| formula | symmetry | case | method | remark | energy of the cheapest swap of two unlike atoms [eV] |
|---|---|---|---|---|---|
| Co<sub>14</sub>Al | P4<sub>2</sub>/mnm | - | r2SCAN | - | -0.31 |
| Sb2AsSe2 | C2/m | elements: metals | r2SCAN+rVV10 | - | 0.03 |
| Pr<sub>6</sub>Zn<sub>5</sub> | I4/mmm | elements: metals | r2SCAN | - | 1.01 |
| ZrFeAl | Amm2 | - | r2SCAN | - | 0.02 |
| K<sub>2</sub>GeAs<sub>2</sub> | Ibam | - | r2SCAN | - | 1.68 |
| Ti<sub>4</sub>TaAl<sub>3</sub> | I4/mcm | elements: metals | r2SCAN | - | 0.10 |
| CuRhTe<sub>4</sub> | P2<sub>1</sub>/c | elements: metals | r2SCAN | - | 0.41 |
| Cu<sub>2</sub>ZnIn<sub>2</sub>S<sub>5</sub> | C222<sub>1</sub> | elements: metals | r2SCAN | - | 0.26 |
| Ag<sub>4</sub>TeO<sub>5</sub> | C2/c | - | r2SCAN | - | 2.36 |
| ilmenite-type MgGeO<sub>3</sub> | R-3 | - | r2SCAN+U | - | 1.94 |
| BaLaAgTe<sub>3</sub> | Cmcm | elements: metals | r2SCAN | - | 1.06 |
| MgGeP2 | I-42d | - | HSE06 | - | 1.58 |
| Hf<sub>2</sub>Ni<sub>21</sub>B<sub>6</sub> | Fm-3m | - | r2SCAN | - | 0.91 |
| YPtSb | F-43m | - | r2SCAN+rVV10 | another defect is cheaper | 5.61 |
| Re<sub>7</sub>Co<sub>3</sub> | P2<sub>1</sub> | - | r2SCAN | - | 0.15 |
| FeIr<sub>4</sub> | I4/m | - | r2SCAN | - | 0.28 |